| crystal | space group | system | lab value | method | remark | calculated band gap E_g [eV] |
|---|---|---|---|---|---|---|
| KO3I | P2_1/m, monoclinic | - | KO3I (P1): optical gap 4.02 eV (single crystal, 298 K, optical absorption edge) | vdW-DF2 | - | 3.0 |
| Ca6Mg2O | Fm-3m, cubic | (111) facet, 17.5 Å thin film | - | HISS | - | 0.0 |
| Ru2Si | - | film, in (010) orientation,, roughly 8 Å in thickness, outermost Ru sites occupied by W | - | HSE12 | - | 0.0 |
| ScRuIn | - | film, in (10-10) orientation,, film thickness ~11 Å, plane indexed on the ordered lattice | - | v2-sregTM | - | 0.0 |
| KZrF5 | Immm | - | - | GW (G0W0@r2SCAN) | - | 10.8 |
| K6O2Se | P-31m, trigonal | (11-20) facet, 3.4 Å thin film | - | HISS+SOC | - | 1.8 |
| Mg3Y4Bi | R-3m | (11-20) surface, 13.3 Å film | - | HSE12s | - | 0.0 |
| TaRu3 | - | film, in (0001) orientation,, roughly 9 Å in thickness, outermost Ru sites occupied by Rh | - | N12-SX | - | 0.0 |
| Y7Pd2S2 | - | film, in (010) orientation,, ~15 Å thick, indexed on the ordered crystal's axes, outermost Y replaced by Bi | - | HSE | - | 0.0 |
| NpOI | P4/nmm, tetragonal | - | - | HSE06+D3(BJ) | doubtful | 1.1 |
| V3Ir | Fm-3m, cubic | (110) facet, 6.3 Å thin film | bulk V3Ir (A15, Pm-3n): band gap 0 eV (a metal, no gap) | GAM | - | 0.0 |
| CaRhSb2 | R3m, rhombohedral | (11-20) facet, 6.4 Å thin film | - | r²SCAN | - | 0.0 |